| Compound | Case | Method | Remark | Result |
|---|---|---|---|---|
| H loss from adsorbed CH3C(CH)(CH2)NH2 to give CH3C(C)(CH2)NH2* and H* on β-Mo2N(001) with Mo/N termination | - | rev-vdW-DF2 | not checked against measurements | reaction energy (each species adsorbed separately) -0.25 eV |
| surface reaction CCHOH_ads → CHC_ads + OH_ads over Ru(0001) | - | r2SCAN+rVV10//rev-vdW-DF2 | not checked against measurements | reaction energy (each species adsorbed separately) -0.71 eV |
| N-transfer step from adsorbed CH3N to the Mo(321) surface, CH3N* → CH3* + N* | - | rev-vdW-DF2 | not checked against measurements | reaction energy (each species adsorbed separately) -0.67 eV |
| the reaction SiClF2* → SiF2* + Cl* on Si-terminated tetragonal MoSi2(112) | - | rev-vdW-DF2 | not checked against measurements | reaction energy (each species adsorbed separately) -0.16 eV |
| the reaction Al(CH3)3Cl* + RhCl2* → Al(CH3)2Cl* + Rh(CH3)Cl2* on Rh(111) | - | optB88-vdW//rev-vdW-DF2 | this method puts whole depositions too far uphill; a pose with a barely broken bond is lower | reaction energy (each species adsorbed separately) -0.92 eV |
| methylated silica glass (SiCOH) with equal numbers of methyl groups and Si atoms (simulation cell Si22C22O33H66) | reaction Si-CH3 + HCl → Si-Cl + CH4 of one molecule with one Si-CH3 bond, single typical site: bond length 1.84 Å, Si under attack with 3 O and 1 C neighbors, departing C with 3 H and 1 Si neighbors and angles to the bond of 110°, 111° and 112° | rev-vdW-DF2 on r2SCAN+rVV10 geometries | the same calculation in r2SCAN+rVV10 missed its lab check on reaction energies; the glass is a bond-switching model | reaction energy (from the free gas and the empty glass, with the by-product removed to the gas, negative if favourable) -1.06 eV |
| the reaction CH3CHC* → CH2CHC* + H* on Ni(111) | - | rev-vdW-DF2 | not checked against measurements | reaction energy (each species adsorbed separately) 0.15 eV |
| TiH(NH2)(ads) → Ti(NH2)(ads) + H(ads) on TiN(100) with mixed N/Ti termination | - | rev-vdW-DF2 | this method puts whole depositions too far uphill | reaction energy (each species adsorbed separately) 1.38 eV |